First-principles data

Calculations on Mn2Co8Ru10B in R-3m with r2SCAN meta-GGA yield a shear modulus of 113 GPa and a Young's modulus of 292 GPa.
Calculations on ZrNiGe half-Heusler with r2SCAN meta-GGA yield a bulk modulus of 150 GPa.
With HSE06 hybrid DFT, we obtain for Bi8In3IrTa3SbO28 in P1 a calculated least direct gap of 2.28 eV, a calculated band gap with spin-orbit coupling of 1.81 eV, a density of 8.89 g/cm³ and an energy above competing phases of 12 meV/atom.
With HSE06 hybrid DFT, we obtain for columbite-type ZrTi2O6 a calculated band gap of 4.87 eV.